ordered Si0.5Sn0.5 (#69) / PET-OMat-S (machine-learned potential) / lowest zone-center optical phonon frequency (negative if imaginary): 75.06 1/cm
ordered Ge0.25Si0.75 (#156), +1.6% uniaxial strain along [0001], other dimensions held / Tersoff (force field) / lowest zone-center optical phonon frequency (negative if imaginary): 147.0 1/cm